{"formula": "Sr5Ca2", "sg": "C2/c", "xc": "r²SCAN", "density of states within about 0.4 eV of the Fermi level [states/eV per atom]": 1.419}
{"formula": "Pt5Au", "sg": "P4/mmm, No. 123", "case": "Ni dopant on a Pt site (Ni_Pt) (site 3 of 3), 10% Ni doping", "xc": "HSE06", "remark": "doubtful: the cells may be in different spin or electronic states, so their differences needn't come from the stated change", "density of states within about 0.4 eV of the Fermi level [states/eV per atom]": 0.610, "spin polarisation near the Fermi level [%]": -22.17, "net spin moment of the cell [μB]": 4.582}
{"formula": "Y2RuNi", "sg": "P4/mmm", "case": "La substituting for Y, 1 in 16", "xc": "r2SCAN+rVV10+SOC", "density of states within about 0.4 eV of the Fermi level [states/eV per atom]": 0.445}
{"formula": "TiTaMo2", "sg": "P4/mmm", "xc": "HSE06", "density of states within about 0.4 eV of the Fermi level [states/eV per atom]": 1.059}
{"formula": "Ni4Cu3Al7", "sg": "Amm2, No. 38", "case": "Cd dopant on a Cu site (Cd_Cu) (site 2 of 3), 16.7% Cd doping", "xc": "r²SCAN", "density of states within about 0.4 eV of the Fermi level [states/eV per atom]": 0.272}
{"formula": "Au4In3Sn3Sb2", "sg": "Cm, No. 8", "xc": "HSEsol", "density of states within about 0.4 eV of the Fermi level [states/eV per atom]": 0.344}
{"formula": "Mo6PtNi", "sg": "P4/mmm, No. 123", "case": "neutral Mo-on-Pt antisite (Mo_Pt), 32-atom simulation cell", "xc": "HSE03", "density of states within about 0.4 eV of the Fermi level [states/eV per atom]": 0.761}
{"formula": "ZrV4Mo", "sg": "F-43m, No. 216", "case": "neutral Mo vacancy (Vac_Mo), 24-atom simulation cell", "xc": "optB88-vdW", "density of states within about 0.4 eV of the Fermi level [states/eV per atom]": 1.363}